DFT results

MoTiCN (R3m) was studied in TPSS (remark: doubtful: it includes the strain energy of another functional's geometry), where its ΔH_f equals -0.8 eV per atom.
WZrS4 (P-6m2) was studied in GFN1-xTB (tight binding) (remark: doubtful: it relaxed to a cell whose proportions differ from the given one's by over 8%), where its shear modulus (VRH average) equals 24.34 GPa, its polycrystalline Young's modulus (Hill) equals 64.09 GPa, its elastic tensor component C11 equals 148.6 GPa, its elastic tensor component C12 equals 57.85 GPa and its elastic tensor component C13 equals 18.48 GPa.
Within GGA-PBE, 4H-Ge ((0001) plane strained biaxially by +0.75%) (remark: without LO-TO splitting) is found to have a highest Γ-point phonon frequency of 281 cm^-1. As measured, unstrained Ge (diamond, Fd-3m) has a highest zone-centre phonon of 300.7 cm⁻¹ (single crystal, 298 K, Raman scattering).
Within GGA-PBEsol, Lu2YLaO6 (R32) is found to have a computed lowest direct bandgap of 3.330 eV.